- alpha-Sr₂CrO₄(001) slab, 12.6 Å film: GGA-PBEsol γ_surf 0.7 J/m^2
- SrPbSn₂O₆ in I-42m, No. 121: GGA-PBEsol formation energy per atom -1.9 eV per atom
- Ni₂Cu₁₃ in P-1, No. 2: HISS DOS within ~0.4 eV of EF 0.246 states/eV per atom
- AgAuCuSn in P2₁/m, No. 11: r2SCAN meta-GGA mean atomic volume 18 Å3/atom